Formula & Space group & System & Theory & Volume [Å3/atom] \\
\hline
Hf4CN3 & C2/m & - & PET-OMat-S (machine-learned potential) & 11.9 \\
HgPbMg2Se4 & P3m1 & 1 + 1 superlattice & PET-OMAD-S (machine-learned potential) & 29.6 \\
orthorhombic Zr$_2$MoWGe$_4$Si$_4$ & Pmm2 & (1+1) SL & DFT-PBE & 15.9 \\
NbSSeTe$_2$W & P3m1, No. 156 & (1+1) SL & DFT (LDA) & 21.9 \\